DFT results

Task: estimate the r2SCAN result for BaTa5Ni3 (P4/nmm, #129).
Answer: volume 18.7 Å³/atom

Task: estimate the r2SCAN+rVV10 result for Sc2GeSe5 (P21/c, #14).
Answer: volume 25.2 Å³/atom

Q: What does r2SCAN+rVV10 give for Co2Sc2Se5 (Cm, #8)?
A: The volume is 22.5 Å³/atom.

Task: estimate the r2SCAN result for RbNiO2 (Cmce, #64).
Answer: volume 17.0 Å³/atom